Crystal  Functional  Remark  Result
gas-phase ion-pair formation e⁻ + Zr(OEt)2 → Zr(OEt)⁺ + OEt⁻ + e⁻  B2GP-PLYP-D3(BJ)//ωB97X-D3(BJ)  not checked against measurements; a ground state's spin is unsure  thermochemical threshold at 0 K 9.17 eV
loss of one Br atom from adsorbed Ti(NH2)Br to the N/Ti-terminated TiN(100) surface, leaving Ti(NH2)* and Br*  rev-vdW-DF2  this method missed its lab check; the top lies below the separated reactants or products  reaction barrier measured from the adsorbed reactant 1.43 eV